| crystal | space group | system | theory | remark | isotropic hf interaction constant a of ⁶⁹Ga [MHz] | b(⁶⁹Ga) (axial hf term, A∥ = a + 2b) [MHz] |
|---|---|---|---|---|---|---|
| gallium nitride | - | O_N–Fe_Ga, charge 0, spin 2, about Cs symmetry, nucleus: Ga with 4 N at 1.91 to 1.96 Å, 3.2 Å from the atom with the most spin, mean of 2 alike | DD-PBE0 on HSE06 geometries | the isotropic part lacks core polarization | 8.97 | 0.71 |
| beta-gallium oxide | C2/m, monoclinic | Li_i–Li_Ga, charge 0, spin 1/2, on the Ga site with 4 O at a mean 1.84 Å, about C1 symmetry, nucleus: Ga with 4 O at 1.82 to 1.86 Å, 3.31 Å from the atom with the most spin | HSE06 | a lower, rearranged state exists; the isotropic part lacks core polarization | -16.5 | 0.48 |